| formula | space group | system | functional | remark | result |
|---|---|---|---|---|---|
| Cr2InS4 | I41/amd | Cu substituting for Cr, 1 in 8 | r2SCAN+rVV10 | - | density of states within about 0.4 eV of the Fermi level 0.298 states/eV per atom; spin polarisation near the Fermi level 70.05 %; net spin moment of the cell 22.24 μB; largest spin moment on one atom 3.161 μB |
| LaSc3Al8 | Cm | neutral La-on-Sc antisite (next to 12 Al and 4 Sc), 36-atom cell | r2SCAN-L | - | density of states within about 0.4 eV of the Fermi level 0.570 states/eV per atom |
| tetragonal U₂Cu₂As₃O | P4/nmm | lanthanum on the uranium site (12-fold site), x_La = 25% | DFT (r2SCAN) | - | density of states within about 0.4 eV of the Fermi level 0.479 states/eV per atom; spin polarisation near the Fermi level 74.89 %; net spin moment of the cell 6.25 μB; largest spin moment on one atom 2.127 μB |
| orthorhombic PtAuAg₂ | Pmm2 | copper on the silver site (next to 6 Ag, 4 Au and 2 Pt), sublattice concentration 1/16 | DFT (PBEsol) | - | density of states within about 0.4 eV of the Fermi level 0.385 states/eV per atom |
| trigonal PdNi₂Ag₃In₉ | P3m1 | - | r2SCAN+rVV10 | - | density of states within about 0.4 eV of the Fermi level 0.281 states/eV per atom |
| orthorhombic Ti₂Sn | Cmcm | antimony on the tin site, sublattice concentration 1/12 | r2SCAN+D3(BJ)-ATM | - | density of states within about 0.4 eV of the Fermi level 1.012 states/eV per atom |
| CaCuF5 | P-1 | - | DFT (LDA) | not the ground state | density of states within about 0.4 eV of the Fermi level 0.494 states/eV per atom; largest spin moment on one atom 0.000 μB |
| tetragonal SrCa₂Ga₂ | P4/mbm | potassium on the strontium site, sublattice concentration 1/6 | hybrid DFT (HSE06) | doubtful | density of states within about 0.4 eV of the Fermi level 0.485 states/eV per atom |
| orthorhombic CoNi₃Ge₂Si₂ | Amm2 | iridium on the cobalt site, sublattice concentration 1/4 | DFT (PBEsol) | - | density of states within about 0.4 eV of the Fermi level 0.256 states/eV per atom |
| hexagonal Mg₃Au | P6₃cm | copper on the gold site, sublattice concentration 1/6 | TM | - | density of states within about 0.4 eV of the Fermi level 0.316 states/eV per atom |
| tetragonal RhSn₂ | I4/mcm | palladium on the rhodium site, sublattice concentration 1/8 | DFT (PBEsol) | - | density of states within about 0.4 eV of the Fermi level 0.373 states/eV per atom |
| Nb3Te2 | I4/mmm | - | rev-vdW-DF2 | - | density of states within about 0.4 eV of the Fermi level 0.561 states/eV per atom |
| tetragonal Ba₄Li₃AgCu₄As₈ | I4̄2m | - | DFT (r2SCAN) | - | density of states within about 0.4 eV of the Fermi level 0.378 states/eV per atom; energy of mixing from BaAgCuAs2 and BaLiCuAs2 in the P4/nmm structure -6.453 meV/atom |
| Sc2MoCr | P4mm | neutral Mo vacancy, 32-atom cell | HISS | - | density of states within about 0.4 eV of the Fermi level 0.545 states/eV per atom |
| monoclinic Y₂Cu₃Al₂ | C2/m | - | DFT (r2SCAN) | - | density of states within about 0.4 eV of the Fermi level 0.556 states/eV per atom; shear modulus (Hill average) 39.05 GPa; Young's modulus (Hill average) 101.8 GPa; Poisson's ratio (Hill average) 0.304; longitudinal speed of sound in a polycrystal 5.018 km/s; transverse speed of sound in a polycrystal 2.662 km/s |
| Nb3Cu | P4/nmm | - | DFT (PBEsol) | - | density of states within about 0.4 eV of the Fermi level 0.857 states/eV per atom |
| cubic Ir₇Co | Fm3̄m | manganese on the cobalt site, sublattice concentration 1/4 | mTASK | - | density of states within about 0.4 eV of the Fermi level 0.765 states/eV per atom; spin polarisation near the Fermi level -2.64 %; largest spin moment on one atom 4.237 μB |
| tetragonal PtCu₆ | I4/mmm | neutral carbon interstitial, 35-site supercell | DFT (PBEsol) | - | density of states within about 0.4 eV of the Fermi level 0.304 states/eV per atom |
| tetragonal IrPdNi₂Si₂ | P4mm | neutral nickel vacancy, 24-site supercell | DFT (PBEsol) | - | density of states within about 0.4 eV of the Fermi level 0.417 states/eV per atom |
| SrIr2SnSb | P4/nmm | As substituting for Sn, 12.5% As | DFT (r2SCAN) | - | density of states within about 0.4 eV of the Fermi level 0.540 states/eV per atom |
| monoclinic Pt₄Pd₃Ni | C2/m | neutral palladium vacancy (next to 2 Ni, 2 Pd and 8 Pt), 32-site supercell | DFT (r2SCAN) | - | density of states within about 0.4 eV of the Fermi level 1.169 states/eV per atom; spin polarisation near the Fermi level -17.88 %; net spin moment of the cell 10.38 μB; largest spin moment on one atom 1.235 μB |
| monoclinic Sc₄AuSeS₂ | P2/m | neutral nitrogen interstitial, 32-site supercell | DFT (PBEsol) | - | density of states within about 0.4 eV of the Fermi level 0.524 states/eV per atom |
| cubic Fe₁₅Si | Pm3̄m | neutral iron vacancy (site 1 of 4), 32-site supercell | DFT (PBEsol) | - | density of states within about 0.4 eV of the Fermi level 0.916 states/eV per atom; spin polarisation near the Fermi level 13.20 %; net spin moment of the cell 61.2 μB; largest spin moment on one atom 2.355 μB |
| tetragonal RbF₂ | I4/mmm | barium on the rubidium site, sublattice concentration 1/8 | DFT (r2SCAN) | - | density of states within about 0.4 eV of the Fermi level 0.854 states/eV per atom |
| orthorhombic ordered Nb₂Se₀.₅S₀.₅ | Imma | - | DFT (r2SCAN) | - | density of states within about 0.4 eV of the Fermi level 0.562 states/eV per atom |
| monoclinic Ba₂SrPd₉ | C2/m | neutral palladium vacancy (site 1 of 3), 36-site supercell | r2SCAN+SOC | - | density of states within about 0.4 eV of the Fermi level 0.664 states/eV per atom |
| TiBiAl2O6 | R3 | neutral O vacancy (site 2 of 2), 40-atom cell | r2SCAN+D3(BJ) | doubtful: the cells may differ in a second way, such as a distortion that only some of them made, so their differences needn't come from the stated change | density of states within about 0.4 eV of the Fermi level 0.058 states/eV per atom |
| orthorhombic AgAu₃Al₂ | Amm2 | - | GAM | doubtful: it relaxed to a cell whose proportions differ from the given one's by over 8% | density of states within about 0.4 eV of the Fermi level 0.256 states/eV per atom |
| monoclinic ordered Sn₀.₅Si₃.₅C | Cm | neutral carbon vacancy (next to 2 Si), 30-site supercell | DFT (PBEsol) | - | density of states within about 0.4 eV of the Fermi level 0.213 states/eV per atom |
| cubic TaMo₁₅ | Pm3̄m | neutral molybdenum vacancy (site 1 of 4), 32-site supercell | DFT (LDA) | - | density of states within about 0.4 eV of the Fermi level 0.654 states/eV per atom |
| ZrCr2Al4 | I4/mmm | neutral Zr vacancy, 28-atom cell | hybrid DFT (HSE06) | doubtful: the cells may differ in a second way, such as a distortion that only some of them made, so their differences needn't come from the stated change | density of states within about 0.4 eV of the Fermi level 0.430 states/eV per atom |
| triclinic Mg₃In₂Sn₃ | P1̄ | - | hybrid DFT (HSE06) | doubtful: the cell's symmetry or starting geometry may have kept it from a lower structure | density of states within about 0.4 eV of the Fermi level 0.361 states/eV per atom |